Simulation summary

We ran r²SCAN on Hf3PdZn2 (space group P4mm) and found that its mean Bader charge (Hf) is 1.01 e, its mean Bader charge (Pd) is -1.19 e and its mean Bader charge (Zn) is -0.77 e. When Zn4RbAs2P (space group P4/mmm, tetragonal) is calculated with r²SCAN, the distance to the next valence band is 0.00 eV. When Zn3La4Si5 (space group P-6m2, hexagonal) is calculated with r²SCAN, the states at the Fermi level per eV per atom of its element (La 5d) is 1.02, the states at the Fermi level per eV per atom of its element (La 4f) is 0.077, the states at the Fermi level per eV per atom of its element (Zn 3d) is 0.014 and the states at the Fermi level per eV per atom of its element (Si 3p) is 0.15. When NaHF2 (space group I4/mcm, tetragonal) is calculated with r²SCAN, the bulk modulus is 45 GPa. We ran r2SCAN+rVV10 on GaScBa2Se5 (space group Cmc21, orthorhombic) and found that its electrons per atom (filled shells, Ba 5p) is 6.0, its band centre from the valence band top (filled shells, Ba 5p) is -12.17 eV, its electrons per atom (filled shells, Sc 3d) is 1.6, its electrons per atom (filled shells, Ga 4s) is 1.0, its band centre from the valence band top (filled shells, Ga 4s) is -6.94 eV and its electrons per atom (filled shells, Ga 4p) is 1.8. We ran r2SCAN+U on Ce11O20 (space group P-1) and found that its net moment is 0.13 μB per atom. When Ba4GeSiS8 (space group Pmc21, orthorhombic) is calculated with r2SCAN+rVV10, the mean Bader basin volume (Ba) is 26.8 Å³, the mean Bader basin volume (Ge) is 12.1 Å³, the mean Bader basin volume (Si) is 5.3 Å³ and the mean Bader basin volume (S) is 30.6 Å³. When RbAuSe3 (space group C2/c) is calculated with r2SCAN+rVV10, the energy above hull is 33 meV/atom, the cohesive energy is 3.07 eV/atom, the density is 5.83 g/cm³ and the formation energy with spin-orbit coupling is -0.512 eV/atom.